atomic S on the bare (-111) surface of monoclinic ZrO2, adsorbate density 0.75 nm^-2 by r2SCAN+rVV10 (remark: not checked against measurements) -> adsorption energy (negative if bound) -2.73 eV
the gas-phase ion-pair formation e⁻ + MeC≡CMe → CH3CCCH2⁺ + H⁻ + e⁻, parent molecule: 2-butyne by B2GP-PLYP-D3(BJ)//ωB97X-D3(BJ) (remark: not checked against measurements) -> thermochemical threshold energy at 0 K 11.08 eV
bare Ge(100), with buckled dimers (p(2×2)), Si atom (in ClH2Si; bonded to 2 H and Cl, and to Ge of the surface) of reacted SiH2Cl2 (split into ClH2Si (on Ge) and Cl (on Ge)), coverage 0.78 per nm² by PBEsol ΔSCF on r2SCAN+rVV10 geometries (remark: not checked against measurements; other products may be lower) -> core-level Si 2p3/2 binding-energy shift (relative to Si bonded to 2 H and 2 Cl in gaseous SiH2Cl2) -3.11 eV
am-Al2O3 with a surface OH concentration of 7.2 per nm², Cl atom (bonded to Ta) of intact adsorbed TaCl5, 0.90 nm⁻² coverage by r2SCAN ΔSCF on r2SCAN+rVV10 geometries (remark: its lab check passed, but had no case like this; one small patch, and a learned potential made the glass; the surface is metastable, as it has a lower form; a bond of the surface opens) -> core-level Cl 2p3/2 binding energy (from the vacuum level of the adsorbate-free surface, calibrated to one measured line) 202.73 eV
cubic Al in No. 225, intrinsic-type stacking fault on the (111) plane, short supercell by PBEsol on r2SCAN geometries (remark: the same calculation in r2SCAN missed its lab check on alloys) -> fault energy 127 mJ/m²
single molybdenum adatom on Ta(110) whose surface layer is a quarter Ti by DFT (PBEsol) (remark: the same calculation in r2SCAN+rVV10 missed its lab check on metal adatoms; the added element's arrangement is assumed) -> adsorption energy from the free atom (negative if bound) -5.856 eV
a-SiO2/β-Ga2O3(-201), Si atom (bonded to 4 O at 1.59 to 1.66 Å; 0.4 Å into the amorphous SiO2 from the interface) in a stack by HSE06 ΔSCF (remark: atoms' shifts narrowly missed their lab check; one small model of the interface; the frozen core made Si's shifts 12% too large in test molecules) -> core-level Si 2p binding-energy shift (relative to the mean line inside the amorphous SiO2) -0.48 eV
bare ruthenium(0001), trichloro(cyclopentadienyl)hafnium adsorbed on a full inhibitor layer of bis(dimethylamino)dimethylsilane (bound by SiMe2(NMe2)2 → SiC6H17N2* + ½ H2; 1.9 per nm²), cell footprint 1.57 nm², gas pressure set to 10 Pa by transition-state theory on optB88-vdW//r2SCAN+rVV10 (remark: not checked against measurements; with estimated vibrations) -> log10 of the equilibrium fractional coverage by the intact molecule, ignoring reactions (250 °C) -7.6
wurtzite AlN in P63mc, interstitial C, net spin 0 μB at charge +4 and 1 μB at charge +3 by DFT (r2SCAN) (remark: one charge is never the lowest (negative U); the same atoms are lower as another defect; an unsure charge correction; such energies were too low in their lab check) -> vertical emission energy if radiative (electron capture at charge +4) 3.11 eV, vertical photoionization energy (hole release from charge +4) 1.79 eV
gaseous CHFCl2, name: dichlorofluoromethane by ωB97M-V//ωB97X-D3(BJ) (remark: not checked against measurements; spin-contaminated; not a one-electron transition, so may not be a spectrum's first strong band) -> anion vertical detachment energy (the anion is in loosely held pieces) 4.08 eV
the gas-phase dissociation SiCl3(SH) → SiCl2(SH) + Cl by ωB97M-V//ωB97X-D3(BJ) (remark: not checked against measurements) -> bond dissociation energy at 0 K 4.70 eV
N on O's site in amorphous In-Ga oxide (In:Ga = 1:2), at an O site originally bonded to Ga at 1.85 Å, In at 2.12 Å, In at 2.19 Å, Ga at 2.21 Å by HSE06 (relaxed in HSE06) (remark: a learned potential made the glass; not checked against measurements, and a related check on crystals missed; one site in one model; a lower form of another sort isn't counted) -> effective correlation energy U -2.89 eV
an intermediate of the gas-phase reaction MoOF4 + HOSiH2OSiH2OH → MoO(OSiH2OSiH2OH)F3 + HF, singlet, whose only reacting bonds are the old H-O and the new H-F, off the path; path: proton relay through the neighboring OH; second reactant: a molecular model of a pair of neighbouring silanols; surface modeled: silica by ωB97X-D3(BJ) -> Mo-F distance (bond that the reaction breaks) 3.79 Å, Mo-F Mayer bond order (bond that the reaction breaks) 0.00, H-O distance (shorter bond that the reaction breaks) 0.98 Å, H-O Mayer bond order (shorter bond that the reaction breaks) 0.87, H-O distance (longer bond that the reaction breaks) 4.65 Å, H-O Mayer bond order (longer bond that the reaction breaks) 0.00
TiO2 (anatase, (101) surface, no adsorbates), ordered monolayer of the phosphonic acid C11H25O4P (R-PO(OH)2 → RPO3H* + H*, R = 11-hydroxyundecyl, H* on a surface anion), surface density 2.58 molecules per nm², 1 in each cell by rev-vdW-DF2 (remark: not checked against measurements) -> reaction energy per molecule (from the uncoated surface and the gas, negative if favourable) -3.10 eV, reaction energy per area (from the uncoated surface and the gas, negative if favourable) -8.0 eV/nm²
bare NiAl(110), reaction [C6H6N]* + Hf(NMe2)4 → NMe2* + [C6H6N]Hf(NMe2)3 (Hf(NMe2)4 = tetrakis(dimethylamido)hafnium) at a full inhibitor layer of aniline (bound by aniline → C6H6N* + ½ H2; 4.3 per nm²), less one molecule per cell,, 0.92 nm² cell by rev-vdW-DF2//r2SCAN+rVV10 (remark: not checked against measurements) -> reaction energy (from the separated reactants to the adsorbed products) 1.11 eV, reaction energy (from the separated reactants to the separated products) 0.20 eV
intermediate in the aqueous cleavage of the Si-O bond of SiH2(SiH3)-OH (a cluster model of silicon) by H3PO4, 3 further explicit waters, etchant at 1 mol/L, associative path; at this point: adduct by B3LYP-D4/C-PCM (remark: a structure keeps a stray imaginary mode) -> Si-O distance (bond to the leaving group) 2.440 Å
gas-phase ion-pair formation e⁻ + acnac → CH3CCHC(O)CH3⁻ + NMe⁺ (rearranged) + e⁻, parent molecule: the neutral radical of the 4-methylamino-3-penten-2-onato ligand by PBE0-D3(BJ)//ωB97X-D3(BJ) (remark: not checked against measurements) -> thermochemical threshold energy at 0 K 10.35 eV
*CH3CHCH2 → *CH3CCH2 + *H on t-WSi2(112) (tetragonal phase, Si-terminated) by optB88-vdW//rev-vdW-DF2 (remark: not checked against measurements) -> reaction energy (each species adsorbed separately) -0.02 eV
the reaction Ti(NH3)Br* → Ti(HBr)(NH2)* on N/Ti-terminated TiN(100) by r2SCAN+rVV10//rev-vdW-DF2 (remark: this method puts whole depositions too far uphill) -> reaction energy (each species adsorbed separately) 1.54 eV
amorphous mixed oxide of indium, gallium and zinc in the atomic proportions 1:3:2, O atom (neighbours Ga at 1.92 Å (which has 4 O), Zn at 2.00 Å (4 O), In at 2.17 Å (4 O), Zn at 2.19 Å (4 O); 3.05 Å from the defect) at an O vacancy (charge +1; the missing O was bonded to 2 In and 1 Ga; nearest metals In at 1.6 Å, In at 2.3 Å, Ga at 2.8 Å, Zn at 3.3 Å and Ga at 3.4 Å) by HSE06 on r2SCAN geometries (remark: not checked against measurements; a learned potential made the glass; this form is never the stable one in HSE06) -> isotropic ¹⁷O hyperfine coupling -39.6 MHz, principal ¹⁷O hyperfine value (smallest in size) -32.8 MHz, principal ¹⁷O hyperfine value (middle in size) -33.0 MHz, principal ¹⁷O hyperfine value (largest in size) -52.8 MHz
alpha-quartz SiO2 in P3221, P on Si's site, net spin 0 μB at charge +1 and 1 μB at charge 0 by HISS (remark: one charge is never the lowest (negative U)) -> mass-weighted displacement ΔQ between the charge states (+1/0) 4.84 amu^½ Å, largest displacement of an atom between the charge states (+1/0) 0.55 Å
non-crystalline InGaZnO4 formed by cooling at 270 kelvin per picosecond, In atom (bonded to 5 O; 2.67 Å from the defect) at an O vacancy holding two H (charge +2; as one H on metal and a hydroxyl; the missing O was bonded to 2 In and 1 Ga; nearest metals Ga at 1.8 Å, In at 2.4 Å, Zn at 2.9 Å, In at 3.0 Å and In at 3.7 Å) by HSE06 on r2SCAN geometries (remark: such values missed their lab check, which had only other elements; a learned potential made the glass; the sign means little, as η is near 1) -> quadrupole coupling C_Q of ¹¹⁵In 173 MHz
SiN* → N* + Si* on the Si-terminated C54-TiSi2(111) surface by harmonic transition-state theory on optB88-vdW//rev-vdW-DF2 (remark: the same calculation in rev-vdW-DF2 missed its lab check on barriers) -> log10 of the forward rate constant in s⁻¹ (200 °C) 6.9, log10 of the forward rate constant in s⁻¹ (300 °C) 7.9, log10 of the forward rate constant in s⁻¹ (400 °C) 8.7
a Si dangling bond (backed by three C) near the interface of nitrided SiO2 on the polar faces of 4H-SiC, 0.7 Å into the 4H-SiC from interface 1, the Si face, (0001), of 4H-SiC against nitrided SiO2, total charge 0, reaction: Si• + HF → Si-F + H by RPBE (remark: one path at one site in one model; the products have a lower arrangement; not checked against measurements) -> reverse barrier 0.83 eV